trigonal Cd5ZnSeSTe4 (space group P3m1), (1,1) superlattice
functional: SCAN+rVV10
remark: doubtful: it includes the strain energy of another functional's geometry
enthalpy of formation: -0.50 eV/atom

TiTa (space group Pmmn)
functional: LDA
remark: doubtful: it includes the strain energy of another functional's geometry
enthalpy of formation: 0.08 eV/atom

TaSbRh6 (space group P4/mmm), 2 + 2 superlattice
functional: PBEsol
enthalpy of formation: -0.45 eV/atom

monoclinic Ca3Sr3SeTeS4 (space group C2), (2,2) superlattice
functional: PBEsol
enthalpy of formation: -2.05 eV/atom